monoclinic Y4AsP2 [P21/m], neutral point defect As_P, 28-atom cell
functional: DFT (r2SCAN)
mean outward shift of the defect site's first shell of neighbours: 0.050 Å
largest shift of a host atom: 0.287 Å

Zr4Ti3N7 [P-1], neutral Zr-on-Ti antisite (site 1 of 2), 28-atom cell
functional: DFT (r2SCAN)
mean outward shift of the defect site's first shell of neighbours: 0.051 Å
largest shift of a host atom: 0.060 Å

monoclinic WYO4 [C2/c], neutral point defect Vac_O (3-fold site), 24-atom cell
functional: DFT (r2SCAN)
mean outward shift of the defect site's first shell of neighbours: -0.192 Å
largest shift of a host atom: 0.380 Å

HfFe4Ge2 [P42/mnm], neutral Ge vacancy, 28-atom cell
functional: DFT (r2SCAN)
mean outward shift of the defect site's first shell of neighbours: -0.240 Å
largest shift of a host atom: 0.549 Å

In6P2As3Sb [P1], neutral Sb-on-As antisite (site 2 of 3), 24-atom cell
functional: DFT (r2SCAN)
mean outward shift of the defect site's first shell of neighbours: 0.116 Å
largest shift of a host atom: 0.183 Å

cubic CoMg [Fd-3m], neutral point defect Vac_Mg, 24-atom cell
functional: DFT (r2SCAN)
mean outward shift of the defect site's first shell of neighbours: -0.021 Å
largest shift of a host atom: 0.101 Å

BaGaAlS4 [P4/nbm], neutral Ga-on-Al antisite, 28-atom cell
functional: DFT (r2SCAN)
mean outward shift of the defect site's first shell of neighbours: 0.026 Å
largest shift of a host atom: 0.031 Å

monoclinic MnLi2F5 [C2/c], neutral point defect Vac_Li, 32-atom cell
functional: hybrid DFT (HSE06)
mean outward shift of the defect site's first shell of neighbours: 0.148 Å
largest shift of a host atom: 0.378 Å

tetragonal ZrY4N5 [I4/m], neutral point defect Vac_Y, 30-atom cell
functional: DFT (r2SCAN)
mean outward shift of the defect site's first shell of neighbours: 0.175 Å
largest shift of a host atom: 0.242 Å

trigonal Cs3H2Br [P-3m1], neutral point defect Vac_Cs (next to 6 H), 24-atom cell
functional: DFT (r2SCAN)
mean outward shift of the defect site's first shell of neighbours: 0.240 Å
largest shift of a host atom: 0.247 Å

triclinic Sb2STe2 [P-1], neutral point defect Vac_Te (site 1 of 3), 30-atom cell
functional: r2SCAN+D3(BJ)
mean outward shift of the defect site's first shell of neighbours: -0.146 Å
largest shift of a host atom: 0.550 Å

monoclinic AlCoSi [P21/m], neutral point defect Vac_Si, 36-atom cell
functional: DFT (r2SCAN)
mean outward shift of the defect site's first shell of neighbours: -0.041 Å
largest shift of a host atom: 0.248 Å

tetragonal Al2MnTi [P4/mmm], neutral point defect Al_Mn, 32-atom cell
functional: DFT (r2SCAN)
mean outward shift of the defect site's first shell of neighbours: 0.017 Å
largest shift of a host atom: 0.084 Å

trigonal Te [P3121], neutral point defect Vac_Te, 27-atom cell
functional: DFT-PBEsol
mean outward shift of the defect site's first shell of neighbours: -0.143 Å
largest shift of a host atom: 0.190 Å

tetragonal UPS [P4/nmm], neutral point defect S_P, 24-atom cell
functional: DFT-PBEsol
mean outward shift of the defect site's first shell of neighbours: 0.063 Å
largest shift of a host atom: 0.163 Å

InGaAs2 [Pmm2], neutral As-on-Ga antisite (site 1 of 2), 24-atom cell
functional: DFT (r2SCAN)
mean outward shift of the defect site's first shell of neighbours: 0.118 Å
largest shift of a host atom: 0.157 Å